compound	case	method	remark	segregation energy from an interstitial site in bulk Al3Sc (negative if bound) (most stable site) [eV]
interstitial B at the coincidence interface of Al3Sc(111) with Si-terminated 3C-SiC(111)	one solute atom per 1.16 nm², with SiC strained 4.1% and 4.1% to fit a 4:13 surface-cell match at 13.9° rotation	GGA-PBEsol	not checked against measurements; an idealized interface, with no sites tried inside the SiC	-0.80